We ran HSE06 on interstitial Fe in 4H-SiC (space group P63mc) (in the lowest form on its migration path) (remark: a rival form or path lies close; the supercell may bias an open shell's anisotropy; not checked against measurements) and found that its min eig(P$_{ij}$), elastic dipole tensor, q = +2, E$_F$ − E$_{VBM}$ = 0 (positive for expansion) is -1.8 eV, its intermediate principal double-force moment of the defect (elastic dipole, positive = expansive), charge +2, Fermi level at the top of the valence band is 11.8 eV and its largest principal value of the elastic dipole tensor in charge state +2 with the Fermi level at the VBM (positive for lattice expansion) is 11.8 eV.